Calculated properties

r²SCAN run on YCm₄N₅ (space group I4/m) finished: n(Y 4d) per atom summed over filled states = 1.4, occupied Y 4d band center relative to the Fermi level = -2.76 eV, occupation number n_6d per Cm atom = 1.5, centroid of the occupied Cm 6d PDOS (EF = 0) = -2.88 eV, occupation number n_5f per Cm atom = 7.1, centroid of the occupied Cm 5f PDOS (EF = 0) = -2.68 eV